HSE06+BSE run on CsK2Rb2F5 (No. 12), -3% strain along [001], no Poisson relaxation finished: binding energy of the lowest direct exciton = 1.267 eV, energy of the lowest bright exciton = 6.634 eV, refractive index at 589 nm with excitons = 1.506
HSE06+BSE run on scheelite-type strontium molybdate(VI) (No. 88) finished: binding energy of the lowest direct exciton = 1.767 eV, energy of the lowest bright exciton = 3.819 eV, refractive index at 589 nm with excitons = 1.977; vs experimental value: refractive index 1.91 (at 589 nm)
G0W0+BSE run on β-barium fluorozirconate, (001) biaxial strain, ε = +3% finished: binding energy of the lowest direct exciton = 2.359 eV, energy of the lowest bright exciton = 8.977 eV, refractive index at 589 nm with excitons = 1.540
HSE06+BSE run on SnSe2O6 (No. 14), (100) biaxial strain, ε = +2.4% finished: binding energy of the lowest direct exciton = 0.892 eV, energy of the lowest bright exciton = 4.401 eV, refractive index at 589 nm with excitons = 1.931